Calculated properties

BaLa3Sb3S (P-6m2, #187) by PET-OMat-S (machine-learned potential) → lowest optical phonon at the zone centre (negative if imaginary) 40.02 cm⁻¹
VC2 (P6/mmm, #191), constrained to the VB2 lattice by MACE-MPA-0 (machine-learned potential) → lowest optical phonon at the zone centre (negative if imaginary) -409.6 cm⁻¹
Ni3Zn3Sn2 (Pmm2, #25) by MACE-MPA-0 (machine-learned potential) → lowest optical phonon at the zone centre (negative if imaginary) 43.46 cm⁻¹
Co2CuAl (P3m1, #156) by PET-OMat-S (machine-learned potential) → lowest optical phonon at the zone centre (negative if imaginary) 90.26 cm⁻¹